Simulation summary

At the PBE level, Ba3MgOP2 (space group P4/mmm, No. 123) shows a density of 3.708 g/cm3, a mean NN distance of 2.590 angstrom, a cell length a of 4.584 angstrom, a unit-cell parameter c of 10.96 angstrom and a ⟨d⟩ from the Mg site to its 2 NNs of 2.387 angstrom. According to revPBE, MgIrP2 (space group R3m) has a calculated Eg of 0.00 eV. According to PBEsol, ordered GaP0.75As0.25 (space group Amm2, No. 38) has a cell length a of 3.886 angstrom, a b-axis length of 7.769 angstrom, a unit-cell parameter c of 10.98 angstrom, a density of 4.477 g/cm3, a mean NN distance of 2.365 angstrom and a shortest P–neighbor distance in the first coordination shell of 2.350 angstrom. At the PBE level, Co2CrCGe (space group Cmcm) shows a mean atomic volume of 10.9 Å³ per atom. At the BLYP level, wurtzite OZn (-1.5% (0001) biaxial strain) shows a calculated Eg of 0.81 eV. As measured, unstrained OZn (P63mc) has a band gap of 3.2 eV (300 K). At the PBEsol level, AlInO3 (space group Cm, No. 8) (remark: doubtful) shows a directionally averaged hole effective mass (harmonic mean) of 3.229 m₀. At the PBE level, AgCl2Li (space group P4/mmm, No. 123) shows a mean atomic volume of 19.1 Å³ per atom. At the PBE level, ZnSc2S2Se2 (space group Cmm2) shows a calculated minimum direct energy gap of 1.845 eV. At the PBE level, fcc Fe (space group Fm-3m, No. 225) (remark: not the ground state; doubtful) shows a magnetic moment of 1.05 μ_B/atom. In experiments on Fe (fcc, Fm-3m), the saturation moment per atom is 2.5 μB (film, metastable fcc, epitaxial, high-spin, lattice constant 3.65 A). According to PBEsol, WMoGeSi3 (space group P4mm) (+2% biaxial strain in the (001) plane) has a density of states N(E) averaged over approximately EF ± 0.2 eV of 0.111 states/eV per atom. At the r2SCAN+rVV10 level, HfS4Sn (space group P-4m2, No. 115) (3 GPa) shows a density of states N(E) averaged over approximately EF ± 0.2 eV of 0.061 states/eV per atom. According to PET-OMAD-S (machine-learned potential), Ga2NP (space group Cm, No. 8) (+0.5% uniaxial deformation along [001]) has an elastic strain energy of 0.196 meV atom⁻¹ and a uniaxial stress (+ tensile, − compressive) of 0.805 GPa.